Computed values

At the LDA level, the (001) CaC2-type BaO2 surface (6.9 Å slab) (remark: doubtful: it includes the strain energy of another functional's geometry) shows a specific surface energy of 0.4 J/m².
At the PBEsol level, the (11-20) ordered NiP0.5As0.5 surface (P-6m2) (7.0 Å slab) shows a specific surface energy of 0.8 J/m².
At the LDA level, FeCo3Si4 (R3) shows a maximum atom-resolved spin moment of 0.278 Bohr magnetons.
According to PET-MAD-S 1.6 (machine-learned potential), a Vac_Sn^× center in a sheet of ZrSnSe4 (pure-element reservoirs, 36-atom supercell) has a defect formation energy of 3.2 eV.
According to r2SCAN, a W_Nb^× center in NbW3 (Cmmm) (36 atoms per supercell) has a density of states within about 0.4 eV of the Fermi energy of 0.421 states/eV per atom.
Experimentally, CoFe (Pm-3m) has an ordered moment of 2.9 μB (for Fe). According to PBE, B2 CoFe (Pm-3m) has a density of states within about 0.2 eV of the Fermi energy of 0.652 states/eV per atom, a Fermi-surface average of vF of 3.660 10⁵ m/s, a spin polarisation in the vicinity of the Fermi level of -54.93 % and a maximum atom-resolved spin moment of 2.830 Bohr magnetons.
At the PBEsol level, a slab cut parallel to the (11-20) plane of InN (~7 Å thick) shows an E_vac − E_VBM of 5.4 eV.
At the PET-OMat-S (machine-learned potential) level, the (11-20) ordered Cd0.5Hg0.5S0.5Se0.5 surface (R3m) (4.2 Å slab) shows a specific surface energy of 0.2 J/m².
At the r2SCAN level, a 2D form of GeGa2Te4 (R3m) (2L) (remark: doubtful) shows a workfunction of 4.9 eV.
According to LDA, a sheet of SnHfO3 (R-3) (1 layer) has an E_vac − E_VBM of 5.7 eV.
According to r2SCAN+D3(BJ), WMoVS6 (Cm) has a cell volume per atom of 17 Å3/atom.
According to LDA, a Vac_As^× center (site 2 of 5) in Ga6PAs5 (P3m1) (pure-element reservoirs, 36-atom supercell) (remark: doubtful: it includes the strain energy of another functional's geometry) has a defect formation energy of 3.3 eV.